With r2SCAN, we obtain for interstitial Mn (Mn(i)) in InAl7N8 (Cm, no. 8) (ordered phase of the alloy) (remark: this charge state isn't settled) a net atomic charge of Mn from Bader analysis, defect charge state +3 of 1.38 e.